Computed values

crystal, space group, case, method, remark, result
IGZO (InGaZnO4), "R3m, no. 160", -, r²SCAN, -, harmonic average of the effective mass of holes over crystal directions 1.168 m_e
YAlP2, "P3m1, no. 156", -, PBE, -, harmonic average of the effective mass of holes over crystal directions 1.309 m_e; VRH shear modulus G 8.19 GPa; VRH-averaged elastic modulus E 23.49 GPa; elastic tensor component C11 84.43 GPa; elastic tensor component C12 40.38 GPa
Al2SeS, "R3m, no. 160", with the lattice vectors of Ga2SeS, LDA, -, harmonic average of the effective mass of holes over crystal directions 0.403 m_e
Ge8SSe4Te3, "Pm, no. 6", -, rev-vdW-DF2, -, harmonic average of the effective mass of holes over crystal directions 0.318 m_e
h-boron nitride, -, -, r²SCAN, doubtful, harmonic average of the effective mass of holes over crystal directions 0.996 m_e
θ-alumina, -, +1.6% equibiaxial strain in (001), PW91, -, harmonic average of the effective mass of holes over crystal directions 4.129 m_e
Ca2HfZrO6, "Fm-3m, no. 225", P = 3 GPa, LAK, doubtful, harmonic average of the effective mass of holes over crystal directions 1.302 m_e
BeBrCl, Pbam, "-3% uniaxial strain along [001], other dimensions held", r2SCAN+rVV10, -, "harmonic average of the effective mass of holes over crystal directions 2.058 m_e; energy relative to the unstrained structure 4.730 meV atom⁻¹; uniaxial stress (+ tensile, − compressive) -1.913 GPa"